Computed values

Task: estimate the PBE0-D3(BJ)//ωB97X-D3(BJ) result for the gas-phase DEA reaction SiCl(SH) + e⁻ → Si(SH) + Cl⁻ (remark: not checked against measurements).
Answer: thermochemical threshold energy at 0 K 0.77 eV

Task: estimate the HSE06 (partly with r2SCAN force constants) + T-matrix and Boltzmann transport result for Ti(Al) in zincblende AlAs [F-43m] (charge +1, no free-carrier scattering, 1e20 defects/cm³) (remark: the same calculation in r2SCAN missed its lab check on dopants that give free carriers; the defect's scattering is probably a little low).
Answer: mean phonon-defect scattering rate from the force-constant change alone (0.5 THz) 0.028 ns⁻¹, mean phonon-defect scattering rate from the force-constant change alone (1 THz) 0.51 ns⁻¹, mean phonon-defect scattering rate from the force-constant change alone (1.5 THz) 3.1 ns⁻¹, mean phonon-defect scattering rate from the force-constant change alone (2 THz) 12 ns⁻¹, mean phonon-defect scattering rate from the force-constant change alone (3 THz) 47 ns⁻¹ and mean phonon-defect scattering rate from the force-constant change alone (4 THz) 44 ns⁻¹

Task: estimate the harmonic transition-state theory on RPBE//rev-vdW-DF2 result for the reaction cyclo[CH(O)CH2CH2CHCHCH]* → chd* + O* on Ru(0001) (chd: 1,3-cyclohexadiene).
Answer: log10 of the forward rate constant in s⁻¹ (200 °C) 7.2, log10 of the forward rate constant in s⁻¹ (300 °C) 8.4, log10 of the forward rate constant in s⁻¹ (400 °C) 9.2 and log10 of the backward rate constant in s⁻¹ (300 °C, per site at unit coverages) 1.3

Q: What does ωB97M-V//ωB97X-D3(BJ) give for the gas-phase dissociation ZnEt(iPr)⁺ → Zn(iPr)⁺ + C2H5 (remark: not checked against measurements)?
A: The dissociation energy at 0 K is 1.64 eV.

Q: What does r2SCAN on r2SCAN+rVV10 geometries give for a slab model of the tetragonal ZrO2 (100) surface (P42/nmc, free-standing, 8 cation layers) (indexed on a 3.6 × 3.6 × 5.2 Å cell, in-plane lattice relaxed, with areas as cut, bare) (remark: not checked against measurements; the film left that phase as it relaxed, and what it became depends on the search)?
A: The excess energy per surface area (mean of both faces, relative to the crystal) is 0.924 J/m², the energy relative to the bulk monoclinic (P21/c) phase is 349.4 meV per cation and the magnitude of the difference between its faces' vacuum levels is 0.00 eV.

Task: estimate the HSE06 + one-dimensional multiphonon theory result for the (V(O) + B(Si)) complex in quartz (SiO2) [P3_221] (net spin 0 μB at charge +1 and 1 μB at charge 0, in a metastable form at charge +1) (remark: the carrier changes its orbital on the way; such values missed their lab check badly, and real capture can be far faster).
Answer: direct multiphonon capture cross-section at 300 K (hole capture at charge 0) 4.9e-20 cm², direct multiphonon capture cross-section at 150 K (hole capture at charge 0) 3e-20 cm², direct multiphonon capture cross-section at 450 K (hole capture at charge 0) 1.1e-19 cm², direct multiphonon capture coefficient at 300 K (hole capture at charge 0) 2.8e-13 cm³/s and activation energy of the capture cross-section near 300 K (hole capture at charge 0) 0.04 eV

Task: estimate the r2SCAN ΔSCF on r2SCAN+rVV10 geometries result for an O atom (in ClMoO2; bonded to Mo) of the adsorbed product of the step MoO2Cl2 → MoO2Cl* + Cl* on bare rutile-phase TiO2 (110) substrate (coverage 0.87 per nm²) (remark: its lab check passed, but had no case like this; the product may have lower forms).
Answer: core-level O 1s binding energy (from the vacuum level of the adsorbate-free surface, calibrated to one measured line) 536.71 eV, core-level O 1s binding-energy shift (relative to the substrate's own line) 0.65 eV, initial-state part of the O 1s shift (relative to the substrate's own line) 0.67 eV and final-state (screening) part of the O 1s shift (relative to the substrate's own line) -0.02 eV

Q: What does HSE06 give for a complex of one oxygen vacancy and one added hydrogen atom near the boundary between an amorphous Al2O3 film and bixbyite-phase In2O3(001) (7.3 Å into the bixbyite In2O3 from interface 1) (remark: one site in one model; the passivant doesn't stay bonded at the defect; its depth differs with its charge; not checked against measurements)?
A: The passivation reaction energy (negative if exothermic) exchanging atoms with H2 molecules (Fermi level at mid-gap of bixbyite In2O3) is -1.47 eV.